Computed values

Compound, Symmetry, System, Method, Remark, Result
bare β-Si3N4 (0001) surface, -, "C atom (in CH3; bonded to 3 H, and to Si of the surface) of the adsorbed product of the step AlMe2(OiPr) → AlMe(OiPr)* + Me*, coverage 0.67 per nm²", PBEsol ΔSCF on r²SCAN+rVV10 geometries, "its lab check passed, but had no case like this; the surface is metastable, as it has a lower form; the product may have lower forms", binding energy Eb of the carbon 1s level with respect to the vacuum level of the surface without adsorbates (calibrated to one measured line) 289.07 eV
ZrSiO4, I41/amd, "vacancy of O, charge +1, spin 1/2, about Cs symmetry, nucleus: O with 1 Si at 1.61 Å and 2 Zr at 2.23 to 2.24 Å, 1.61 Å from the atom with the most spin", r²SCAN on HSE06 geometries, this charge is never the stable one, quadrupolar coupling constant χ of oxygen-17 3.35 MHz; Voronoi spin population of the atom 0.084 electrons
alpha-quartz silica, -, "nitrogen–lithium defect pair (N_{O}–Li_{i}), in its lowest form at each charge", r²SCAN, the supercell may bias an open shell's anisotropy; not checked against measurements, "lowest eigenvalue of the elastic dipole tensor in charge state +1, with the Fermi level at the VBM (positive for lattice expansion) 0.0 eV; second-largest principal value of the elastic dipole tensor Pij at q = +1 with the Fermi level at the valence band edge (positive sign for expansion) 2.2 eV; largest eigenvalue of the defect force-dipole tensor at charge +1, with the Fermi level at the valence band edge (positive when the defect expands the lattice) 3.4 eV"
Ag_Al at the Σ3 (111)[1-10] STGB in CsCl-type IrAl, -, one solute atom per 0.62 nm², PBEsol, not checked against measurements, "segregation energy at the most stable site, relative to a substitutional site in bulk IrAl (negative = favorable segregation) -0.42 eV"
WN, Pm-3m, "dissolved Zr, rich limits set by the pure elements or spontaneous vacancies, ignoring other compounds", optB86b-vdW on r²SCAN geometries, not checked against measurements; this route is in doubt, "equilibrium Ea for interstitial diffusion from the ground-state site, W-rich 6.32 eV; equilibrium Ea for interstitial diffusion from the ground-state site, N-rich 6.72 eV"
monoclinic hafnium oxide, -, "silicon–zirconium defect pair (Si_{Hf}–Zr_{Hf}), charge -1, C1 symmetry", RPBE at r²SCAN's lattice, -, "interatomic distance d_Si–O from the defect Si, averaged over 3 adjacent O atoms 1.705 Å"
an extra Rh atom in amorphous Si2N2O, -, "charge +1, Fermi level at mid-gap, mean over cells' lowest sites", HSE06 on r²SCAN geometries, not checked against measurements; a learned potential made the glass; the guest binds to a flaw of the glass in some cells, solution energy with a gas-phase Rh atom as reference -1.92 eV
reaction CHC* → CH* + C* on Ru/Si-terminated CsCl-type RuSi(110) precovered with 14.4 Si per nm², -, 0.97 nm² cell, rev-vdW-DF2, not checked against measurements; an adsorbed state may be short-lived; the surface itself rearranges, energy of reaction with all species adsorbed separately -0.96 eV
"hydroxylated wurtzite ZnO(0001), with 5.6 bridging OH per nm²", -, "C atom (in C2H5; bonded to 3 H and C) of reacted GaEt3 (split into C4H10Ga (on O) and C2H5 (on Zn)), coverage 0.92 per nm²", r²SCAN ΔSCF on r²SCAN+rVV10 geometries, not checked against measurements; the slab has an unscreened polarization field; other products may be lower, ΔEB(C 1s) relative to C bound to 3 H and C in the free Ga(C2H5)3 molecule -2.76 eV; initial-state part of the C 1s shift (relative to C bonded to 3 H and C in gaseous GaEt3) -1.27 eV; final-state (screening) part of the C 1s shift relative to C bonded to 3 H and C in gaseous GaEt3 -1.49 eV
4H-silicon carbide, -, "carbon–oxygen defect pair (C_{i}–O_{i}), net spin 1 μB at charge +1 and 0 μB at charge 0", DD-r²SCAN, "other motions may carry the capture; such barriers missed their lab check, and real ones can be far lower", "non-radiative electron-capture barrier by Marcus theory, starting from charge state +1 0.09 eV"
diamond cubic silicon, -, "carbon–tellurium defect pair (C_{Si}–Te_{Si}), in its lowest form at each charge", r²SCAN, -, (+/0) defect level above the top of the valence band 0.27 eV; pressure coefficient of the energy separation from the VBM up to the (+1/0) level -11 meV/GPa; d[EC − ε(+1/0)]/dP -7 meV/GPa
amorphous TiO2, -, "reaction Ti-O + H2S → Ti-SH + H-O of one molecule with one Ti-O bond, at one 1.88 Å bond picked for a low transition state, with the attacked Ti bonded to 6 O, and the leaving O to 3 Ti at angles of 94° and 131° to the bond", transition-state theory on r²SCAN+rVV10, not checked against measurements; a learned potential made the glass; other bonds change too; may be several orders of magnitude too high; the search is unsure in glasses with a metal; the attacked bond doesn't fully break; a higher saddle may lie on the way; no tunnelling or back reaction, "log10(k/s⁻¹) at 25 °C, with the molecule already next to the bond 5.7"
InAs (indium arsenide), #216, "in shear on (110) along [1-10], other stresses relaxed", r²SCAN, on a k-mesh that may miss the band edges, computed energy gap Eg at a shearing strain of 0% 0.00 eV; computed energy gap Eg at a shearing strain of 1.4% 0.00 eV; computed energy gap Eg at a shearing strain of 3.5% 0.00 eV; computed energy gap Eg at a shearing strain of 7% 0.00 eV; computed energy gap Eg at a shearing strain of 10.5% 0.14 eV; computed energy gap Eg at a shearing strain of 14% 0.14 eV
reaction IrCp(CO)2* → IrCp(CO)* + CO* on Ir(111) precovered with 3.7 NH per nm², -, 1.61 nm² cell, RPBE//rev-vdW-DF2, "an adsorbate's ring lies on the surface, and has nearly left its metal; the layer has a lower arrangement that the search missed; the search may have missed a lower arrangement of the layer", reaction barrier measured from the adsorbed reactant 0.47 eV
HfZrO4, Pc, "Au on Hf's site, polar orthorhombic phase, Hf and Zr in alternate (001) planes, charge -2, spin 1/2, about C1 symmetry, nucleus: O with 1 Zr at 2.07 Å, 1 Hf at 2.08 Å and 1 Au at 2.09 Å, 2.09 Å from the atom with the most spin", HSE06, -, ¹⁷O principal hyperfine coupling constant (smallest in magnitude) -48.7 MHz; intermediate-magnitude principal value of the ¹⁷O hyperfine tensor -49.1 MHz; ¹⁷O HFC principal value Aii (greatest in magnitude) -100 MHz; core-polarisation term of the isotropic ¹⁷O HFCC 13.7 MHz
uncoated RuO2(110) substrate, -, "ordered monolayer of the amine C6H7N (R-NH2 → RNH2*, R = phenyl), 5.1 molecules per nm², 2 per cell", rev-vdW-DF2, "not checked against measurements; r2SCAN+rVV10's magnetism here may be an artefact; without spin, though the layer may be magnetic", grafting energy per molecule from the vapour onto the ungrafted surface (favourable when negative) -1.46 eV; area-normalised energy of reaction between the uncoated substrate and the vapour (negative when exothermic) -7.4 eV/nm²
reaction Ti(N(CH3)2)3(NH2)(Cp)* → Ti(N(CH3)2)3(Cp)* + NH2* on N/Ti-terminated TiN(100), -, -, harmonic transition-state theory on rev-vdW-DF2, this method missed its lab check on barriers, "log10 kb (s⁻¹ per site, unit coverages) at 300 °C 12.3"
an O vacancy holding one H in amorphous In-Ga-Sn oxide (In:Ga:Sn = 4:1:1), -, "charge -1, with H bonded to Ga at 1.56 Å, In at 2.11 Å, and 2.53 Å from the nearest O", r²SCAN, a learned potential made the glass; this method's wavenumbers just missed their lab check, highest harmonic vibrational frequency of H 1937 1/cm; Bader charge on H -0.47 e
Sn substituting for Au at the Σ7 (321)[-111] symmetric tilt grain boundary in fcc Au, -, "one Sn atom per 0.32 nm² of boundary, pulled along its normal at 0 K with the lateral lattice held, 44-site bicrystal 5.1 Å across at its narrowest with boundaries 12 Å apart, strain counted from the clean bicrystal's length", r²SCAN, -, length of the most elongated Au–Au bond at 0% strain 2.94 Å; maximum void radius (center to nearest nucleus) at 0% strain 2.3 Å; maximum void radius (center to nearest nucleus) at 24% strain 2.8 Å; peak sideways sliding between neighbouring atoms at ε = 24% 3.9 Å
non-crystalline In-Ga oxide of metal composition In:Ga = 1:5, -, "O atom (bonded to 1 In and 2 Ga; 3.64 Å from the defect) at interstitial H (charge -1; as a hydroxyl; nearest metals Ga at 2.4 Å, In at 2.6 Å, Ga at 2.6 Å, Ga at 2.9 Å and In at 3.2 Å)", HSE06 on r²SCAN geometries, "such values missed their lab check; a learned potential made the glass; metals trap two of the electrons, and in HSE06 such forms are almost never as stable as charge +1; includes a lasting rearrangement of the glass", ¹⁷O quadrupole coupling C_Q (eQV_zz/h) 5.80 MHz
bixbyite indium oxide, #206, "bromine replacing oxygen (Br_{O}), net spin 1 μB at charge +2 and 0 μB at charge +1", r²SCAN, "one charge would lose its carrier to a band; the host also self-traps holes; from an extrapolated curve; such barriers missed their lab check, and real ones can be far lower", "hole capture barrier Eb (classical, CCD, initial charge state q = +1) 0.33 eV; Marcus hole-capture barrier, q = +1 0.34 eV"
H in place of one W atom 4.6 Å below the W(100) surface, -, "H sits at the side of the vacancy, whose formation is included", rev-vdW-DF2, this method missed its lab check on pure metals, "E_f(H_W) with μ_H = ½ E(H2, g) and μ_W from bulk W 3.39 eV"
(0001)-oriented α-Al2O3 with a hydroxylated surface (15.3 bridging OH sites/nm²), -, "band of the bend of OH bonded to three Al (the higher in wavenumber of 2 such; one mode per cell) at the reacting site after the step O-SiMe3* + Al2Me6 → O-Al2Me5* + SiMe4 (earlier: SiMe3(NMe2) binds at O-H and loses NMe2 as HNMe2), 1.4 nm² cell", PBEsol, such values missed their lab check in r2SCAN+rVV10; the product may have lower forms, wave number (harmonic) 1250 1/cm
ZnMgO2, #26, "chromium replacing magnesium (Cr_{Mg}), an ordered alloy", r²SCAN with HSE06 band edges, such peaks were too low in GaN; this method missed its lab check on levels, "Eem (radiative h⁺ capture, initial charge +1) 0.99 eV"